{"formula": "amorphous SiO2 with 4.1 OH groups/nm²", "case": "C atom (in C6H16NSi; bonded to 3 H and Si; one of 2 alike) of the adsorbed product of the step O-H* + SiMe3(NEt2) → O-SiMe2(NEt2)* + CH4, coverage 0.69 per nm²", "xc": "HSE06 ΔSCF on r2SCAN+rVV10 geometries", "remark": "not checked against measurements; one small patch, and a learned potential made the glass; the surface is metastable, as it has a lower form; the product may have lower forms", "core-level C 1s binding-energy shift (relative to C bonded to 3 H and Si in gaseous SiMe3(NEt2)) [eV]": 0.26}
{"formula": "surface-hydroxylated m-HfO2(-111) (2.3 OH_t and 2.3 OH_br per nm²)", "case": "C atom (in C2F3O2; bonded to 2 O and C) of the adsorbed product of the step OH* + CF3COOH → O2CCF3* + H2O, coverage 0.76 per nm²", "xc": "PBEsol ΔSCF on r2SCAN+rVV10 geometries", "remark": "its lab check passed, but had no case like this; the product may have lower forms; less sure, as electrons probably drifted into a level that the hole pulls down", "C 1s binding energy (referenced to the vacuum level of the adsorbate-free surface, calibrated to one measured line) [eV]": 293.99}
{"formula": "diamond cubic silicon", "sg": "Fd-3m", "case": "Zn_i defect, net spin 1 μB at charge +1 and 0 μB at charge 0", "xc": "HSE06", "donor level (+1/0) above Ev [eV]": 0.72, "donor level (+1/0) below Ec [eV]": 0.42}
{"formula": "hafnium mononitride", "sg": "Fm-3m", "case": "interstitial Ti diffusion", "xc": "PBEsol on r2SCAN geometries", "remark": "not checked against measurements", "migration barrier in all three dimensions [eV]": 0.68, "transition-state solution energy of Ti, highest saddle, vs. elemental bulk Ti [eV]": 9.84}
{"formula": "Si30B8O72 glass (a borosilicate with cation ratio B:Si = 4:15)", "case": "reaction B-O + H2O → B-OH + H-O of one molecule with one B-O bond, at one 1.37 Å bond picked for a low transition state, with the attacked B bonded to 3 O, and the leaving O to 1 B and 1 Si at an angle of 124° to the bond", "xc": "r2SCAN on r2SCAN+rVV10 geometries", "remark": "not checked against measurements; the glass is a bond-switching model", "pre-reactive complex energy relative to the separated reactants (free molecule and empty glass) [eV]": -0.39}
{"formula": "InGaZnO4 quenched into the amorphous state at 3 K ps⁻¹", "case": "O atom (bonded to 2 In, 1 Ga and 1 Zn; 2.53 Å from the defect) at an O vacancy holding one H (charge -1; as H on metal; the missing O was bonded to 1 In and 2 Ga; nearest metals Ga at 1.6 Å, In at 1.6 Å, Ga at 2.2 Å, In at 3.1 Å and Ga at 3.6 Å)", "xc": "HSE06 on r2SCAN geometries", "remark": "such values missed their lab check; a learned potential made the glass; metals trap two of the electrons, and in HSE06 such forms are almost never as stable as charge +1", "¹⁷O quadrupolar coupling constant C_Q [MHz]": 3.00}
{"formula": "Ni-alloyed Co(0001), with a top-layer Ni fraction of 0.25", "xc": "RPBE", "remark": "the added element's arrangement is assumed", "d-band center εd (top-layer Co, vs. EF) [eV]": -1.40, "d-band center εd (top-layer Ni, vs. EF) [eV]": -1.58}
{"formula": "bare C54-TiSi2(001)", "case": "surface Ti atom (bonded to 8 Si, and to Br of the adsorbate; level with the adsorbate-free surface's top heavy atom) beside intact adsorbed HBr, coverage 0.64 per nm²", "xc": "r2SCAN ΔSCF on r2SCAN+rVV10 geometries", "remark": "its lab check passed, but had no case like this; the thin slab distorts; the surface is metastable, as it has a lower form; its calibration, in a metal, may not carry over; at best metastable, as a reacted form is lower", "Ti 2p3/2 binding energy (referenced to the Fermi level, calibrated to one measured line) [eV]": 453.86}
{"formula": "gas-phase reaction e + NS → N⁺ + S + 2e", "xc": "PBE0-D3(BJ)//ωB97X-D3(BJ)", "remark": "not checked against measurements", "minimum energy thermochemically required for the reaction at 0 K [eV]": 19.50}
{"formula": "the reaction CO* → C* + O* on Mo(110) precovered with 8.9 C per nm²", "case": "1.12 nm² cell", "xc": "harmonic transition-state theory on optB88-vdW//rev-vdW-DF2", "remark": "the same calculation in rev-vdW-DF2 missed its lab check on clean surfaces' barriers; the layer has a lower arrangement that the search missed; the surface itself rearranges; the layer rearranges into a higher form than its reference, and a lower one may exist; may include a further rebuilding of the surface; any barrier to entering the layer is left out", "decadic logarithm of the reactive sticking coefficient at 300 °C in the absence of blocking by the layer": 0.0}
{"formula": "neutral Be atom interacting with a neutral Pt atom in vacuum", "case": "lowest electronic state found, head-on collision, by centre-of-mass energy", "xc": "scalar-relativistic CCSD(T)", "remark": "not checked against measurements; lacks spin-orbit coupling, which matters here", "classical turning point at 1 eV [Å]": 1.413, "classical turning point at 3 eV [Å]": 1.350, "classical turning point at 10 eV [Å]": 1.214, "classical turning point at 30 eV [Å]": 1.032, "classical turning point at 100 eV [Å]": 0.798}
{"formula": "indium zinc oxide (amorphous, 1 In per 5 Zn)", "case": "O atom (bonded to 3 Zn; to 4 Zn without the defect; 3.37 Å from the defect) at an O vacancy holding one H (charge -1; as H on metal; the missing O was bonded to 4 Zn; nearest metals Zn at 1.8 Å, Zn at 1.9 Å, Zn at 2.4 Å, Zn at 2.6 Å and Zn at 3.2 Å)", "xc": "r2SCAN", "remark": "not checked against measurements; a learned potential made the glass; it may ionize in a larger cell; metals trap two of the electrons, and in HSE06 such forms are almost never as stable as charge +1; without the cell's charged background, about 0.2 eV higher per unit of positive charge; with the core hole its sign may differ", "initial-state ΔBE(O 1s) vs. the O mean in the defect-free film [eV]": -0.27, "O 1s binding energy shift in the initial-state approximation, relative to the same atom without the defect [eV]": -0.38}